DFT results

Task: estimate the PBEsol on HSE06 geometries result for a zirconium interstitial (Zr_i) in Si (elemental silicon) (charge +2, spin 1, about C3v symmetry, nucleus: Si with 4 Si at 2.35 Å, 6.12 Å from the atom with the most spin, mean of 6 alike) (remark: the isotropic part lacks core polarization).
Answer: isotropic ²⁹Si hyperfine parameter A_iso -3.61 MHz and anisotropic HF interaction constant b for ²⁹Si (defined by A∥ = a + 2b) -0.48 MHz